[DFT-r2SCAN] ScZr2Ru4Al [R-3m]: mean net atomic charge of Sc from Bader analysis = 1.51 e, mean net atomic charge of Zr from Bader analysis = 1.54 e, mean net atomic charge of Ru from Bader analysis = -1.54 e, mean net atomic charge of Al from Bader analysis = 1.55 e
[DFT-r2SCAN] Sc5FeZn4 [P4/mmm]: mean net atomic charge of Sc from Bader analysis = 1.43 e, mean net atomic charge of Fe from Bader analysis = -1.52 e, mean net atomic charge of Zn from Bader analysis = -1.40 e
[r2SCAN+rVV10] BaHgGeS4 [Ama2]: mean net atomic charge of Ba from Bader analysis = 1.54 e, mean net atomic charge of Hg from Bader analysis = 0.60 e, mean net atomic charge of Ge from Bader analysis = 1.44 e, mean net atomic charge of S from Bader analysis = -0.90 e
[DFT-r2SCAN] Sc8PdZn2 [C2/m]: mean net atomic charge of Sc from Bader analysis = 1.13 e, mean net atomic charge of Pd from Bader analysis = -3.44 e, mean net atomic charge of Zn from Bader analysis = -2.79 e
[DFT-r2SCAN] Sc4Pd4Pt5 [I4/m]: mean net atomic charge of Sc from Bader analysis = 1.67 e, mean net atomic charge of Pd from Bader analysis = -0.51 e, mean net atomic charge of Pt from Bader analysis = -0.93 e
[DFT-r2SCAN] Hf2CoGa [P2_1/m]: mean net atomic charge of Hf from Bader analysis = 1.43 e, mean net atomic charge of Co from Bader analysis = -1.58 e, mean net atomic charge of Ga from Bader analysis = -1.27 e
[DFT-r2SCAN] Co4RuAl5 [P4/mmm]: mean net atomic charge of Co from Bader analysis = -1.92 e, mean net atomic charge of Ru from Bader analysis = -2.34 e, mean net atomic charge of Al from Bader analysis = 2.01 e
[DFT-r2SCAN] ordered W0.75Mo0.25 [Cmcm]: mean net atomic charge of W from Bader analysis = -0.04 e, mean net atomic charge of Mo from Bader analysis = 0.13 e
[DFT-r2SCAN] ScCoZn11 [C2/m]: mean net atomic charge of Sc from Bader analysis = 1.55 e, mean net atomic charge of Co from Bader analysis = -0.35 e, mean net atomic charge of Zn from Bader analysis = -0.11 e
[r2SCAN+rVV10] HfTi2Se6 [P-31m]: mean net atomic charge of Hf from Bader analysis = 2.04 e, mean net atomic charge of Ti from Bader analysis = 1.73 e, mean net atomic charge of Se from Bader analysis = -0.92 e
[DFT-r2SCAN] CrB3 [R-3m]: mean net atomic charge of Cr from Bader analysis = 1.15 e, mean net atomic charge of B from Bader analysis = -0.38 e
[r2SCAN+rVV10] C6H10N2S2 [C2/c]: mean net atomic charge of C from Bader analysis = 0.29 e, mean net atomic charge of H from Bader analysis = 0.07 e, mean net atomic charge of N from Bader analysis = -1.26 e, mean net atomic charge of S from Bader analysis = 0.03 e
[DFT-r2SCAN] FePd3As2 [C2/m]: mean net atomic charge of Fe from Bader analysis = 0.45 e, mean net atomic charge of Pd from Bader analysis = -0.06 e, mean net atomic charge of As from Bader analysis = -0.13 e
[DFT-r2SCAN] Na5(CN2)3 [Im-3m]: mean net atomic charge of Na from Bader analysis = 0.88 e, mean net atomic charge of C from Bader analysis = 1.66 e, mean net atomic charge of N from Bader analysis = -1.56 e
[DFT-r2SCAN] La5Sn3N [P6_3/mcm]: mean net atomic charge of La from Bader analysis = 1.43 e, mean net atomic charge of Sn from Bader analysis = -1.78 e, mean net atomic charge of N from Bader analysis = -1.80 e
[r2SCAN+rVV10] Bi2SbS4Br [C2/m]: mean net atomic charge of Bi from Bader analysis = 1.39 e, mean net atomic charge of Sb from Bader analysis = 1.30 e, mean net atomic charge of S from Bader analysis = -0.87 e, mean net atomic charge of Br from Bader analysis = -0.62 e
[r2SCAN+rVV10] half-Heusler LiCdSb: mean net atomic charge of Li from Bader analysis = 0.88 e, mean net atomic charge of Cd from Bader analysis = 0.28 e, mean net atomic charge of Sb from Bader analysis = -1.16 e
[r2SCAN+U+rVV10] KFe3Cl8 [C2/m]: mean net atomic charge of K from Bader analysis = 0.89 e, mean net atomic charge of Fe from Bader analysis = 1.46 e, mean net atomic charge of Cl from Bader analysis = -0.66 e
[DFT-r2SCAN] TaNi8Rh6 [P-1]: mean net atomic charge of Ta from Bader analysis = 1.50 e, mean net atomic charge of Ni from Bader analysis = 0.07 e, mean net atomic charge of Rh from Bader analysis = -0.34 e
[DFT-r2SCAN] vlodavetsite (Ca2Al(SO4)2ClF2·4H2O): mean net atomic charge of F from Bader analysis = -0.87 e
[DFT-r2SCAN] Sr3Au2Sn3 [Cmcm]: mean net atomic charge of Sr from Bader analysis = 1.37 e, mean net atomic charge of Au from Bader analysis = -1.21 e, mean net atomic charge of Sn from Bader analysis = -0.56 e
[DFT-r2SCAN] HfPt7 [I4/mmm]: mean net atomic charge of Hf from Bader analysis = 2.01 e, mean net atomic charge of Pt from Bader analysis = -0.29 e
[DFT-r2SCAN] YBi(AsO4)2 [I-4m2]: mean net atomic charge of Y from Bader analysis = 2.35 e, mean net atomic charge of Bi from Bader analysis = 2.16 e, mean net atomic charge of As from Bader analysis = 2.83 e, mean net atomic charge of O from Bader analysis = -1.27 e
[DFT-r2SCAN] ordered Hf0.5Ti0.5Fe [P4/mmm]: mean net atomic charge of Hf from Bader analysis = 1.30 e, mean net atomic charge of Ti from Bader analysis = 1.33 e, mean net atomic charge of Fe from Bader analysis = -1.31 e